Computed values

| formula | symmetry | functional | electron effective mass m* [mₑ] |
|---|---|---|---|
| orthorhombic BaTa₂O₆ | Pbam | DFT (r2SCAN) | 1.70 |
| monoclinic LiLuP₂S₆ | C2/c | r²SCAN+rVV10 | 1.20 |
| TiOS | P21/m | r²SCAN+rVV10 | 2.10 |
| monoclinic Cs₂Li₂ThSe₄ | C2/m | r²SCAN+rVV10 | 0.82 |
| Sr2InAlO5 | Cmc21 | DFT (r2SCAN) | 0.37 |
| tetragonal BaCdSbCl | P4/nmm | r²SCAN+rVV10 | 0.19 |
| orthorhombic Cs₂CaZnAs₂ | Ibam | r²SCAN+rVV10 | 0.52 |
| Cs3Pm2BiSe6 | C2/m | r²SCAN+rVV10 | 0.61 |
| triclinic Mn₃Ti₃Sb₂O₁₆ | P1 | r²SCAN+U | 2.30 |
| beta-HfB₂O₅ | - | DFT (r2SCAN) | 2.50 |
| monoclinic PdCl₄ | C2/c | r²SCAN+rVV10 | 3.40 |
| orthorhombic Sr₂MnS₃ | Pnma | DFT (r2SCAN) | 0.80 |
| orthorhombic BaIBr | Pnma | r²SCAN+rVV10 | 0.54 |
| K2SbCl5 | P21/c | r²SCAN+rVV10 | 2.00 |
| Cs2Cu2Te3 | P-1 | r²SCAN+rVV10 | 0.48 |
| RbLiHgSe2 | I-4m2 | r²SCAN+rVV10 | 0.18 |
| orthorhombic RbSmCdSe₃ | Cmcm | r²SCAN+rVV10 | 0.33 |
| Sr2MnMoO6 | P21/c | r²SCAN+U | 3.00 |
| MgGa2Te2Se2 | P1 | r²SCAN+rVV10 | 0.26 |
| monoclinic Hf₂CoIrBi₂ | Pm | DFT (r2SCAN) | 0.16 |
| monoclinic Cd₃AsI₂Cl | Pm | r²SCAN+rVV10 | 0.18 |
| Ag4BrClF2 | Pmmn | DFT (r2SCAN) | 0.42 |
| monoclinic Rb₂HgFeBr₆ | C2/m | r²SCAN+U+rVV10 | 0.41 |
| CoTe6O13 | P-1 | r²SCAN+U | 4.70 |